Computed values

- Ca₂Au₄AgGa₃ (P4̄m2, no. 115), substitutional Al on the Ga site (8-fold site), 16.7% Al: r2SCAN (remark: doubtful: differences from other cells or methods may come from unequal k-meshes, smearings or other settings) unit-cell parameter a 4.337 Å, unit cell dimension c 11.00 Å, mean dopant–neighbour distance over the 8 closest atoms 2.866 Å, relative variation of the volume per atom 0.030 %